At the r2SCAN meta-GGA level, monoclinic trizinc diantimonide in #12 (ε_biax = +2.4% in the (010) plane) shows a longest Sb–X distance (X = first-shell neighbor) of 3.617 Å and a lattice strain perpendicular to the (010) planes of -1.037 %.
At the r2SCAN meta-GGA level, monoclinic In₆N₂P₃Sb in #6 (ε_biax = +1% in the (010) plane) shows a longest Sb–X distance (X = first-shell neighbor) of 2.790 Å and a lattice strain perpendicular to the (010) planes of -0.876 %.